Simulation summary

r2SCAN gives Ru3V [No. 194] an unscreened free-carrier plasma energy ħω_p of 5.59 eV, a lowest of the three principal unscreened plasma energies of 4.89 eV, a lowest-energy plasmon of 10.81 eV, a solar energy absorption of an opaque layer of 31 %, a T_vis of a 10 nm film of 7 % and a width of the hyperbolic frequency range of 0.00 eV.

r2SCAN gives CuOsZr3 [No. 63] an unscreened free-carrier plasma energy ħω_p of 3.19 eV, a lowest of the three principal unscreened plasma energies of 2.68 eV, a lowest-energy plasmon of 17.32 eV, a solar energy absorption of an opaque layer of 41 %, a T_vis of a 10 nm film of 21 % and a width of the hyperbolic frequency range of 0.00 eV.